{"formula": "bare Pt(111)", "case": "Cl atom (in Cl3Ti; bonded to Ti) of the adsorbed product of the step TiCl4 → TiCl3* + Cl*, coverage 0.94 per nm²", "xc": "r2SCAN+rVV10", "remark": "the program warned about the relaxation's electronic state; the product may have lower forms", "bond length Cl-Ti [Å]": 2.19, "height above the adsorbate-free surface's top heavy atom [Å]": 3.6}
{"formula": "amorphous HfO2 with 6.7 F per nm²", "case": "Cl atom (bonded to Ti, and to Hf of the surface) of intact adsorbed TiCl4, coverage 0.84 per nm²", "xc": "r2SCAN+rVV10", "remark": "one small patch, and a learned potential made the glass; the surface is metastable, as it has a lower form; a bond of the surface opens", "bond length Cl-Ti [Å]": 2.29, "bond length Cl-Hf (to the surface) [Å]": 3.16, "height above the adsorbate-free surface's top heavy atom [Å]": -1.4}